{"formula": "Nb3Mn", "sg": "Pm-3n", "xc": "DFT-PBE", "net magnetization [μB/atom]": 0.00}
{"formula": "Heusler ScPd2Al", "sg": "Fm-3m", "xc": "DFT-PBE", "net magnetization [μB/atom]": 0.00}
{"formula": "TlBiFe2O5", "sg": "P4/mmm", "xc": "r²SCAN+rVV10", "net magnetization [μB/atom]": 0.00}
{"formula": "EuYN2", "sg": "P4/mmm", "xc": "DFT-r2SCAN", "remark": "the magnetic order is undecided", "net magnetization [μB/atom]": 1.50}